Simulation summary

According to DFT (r2SCAN), LiNiFeF<sub>6</sub> (P321) has a calculated gap between occupied and unoccupied bands at the sampled k-points (may overestimate the band gap, reported as 0 below 0.1 eV) of 1.69 eV.